monoclinic ZrO2 in P21/c, Ga on Zr's site next to La on Zr's site, charge -1, spin 1/2, about C1 symmetry, nucleus: Zr with 7 O at 2.02 to 2.34 Å, 2.14 Å from the atom with the most spin; PBEsol on HSE06 geometries (remark: this charge is never the stable one); ⁹¹Zr quadrupole coupling constant C_Q -28.0 MHz; Voronoi spin population of the atom 0.000 electrons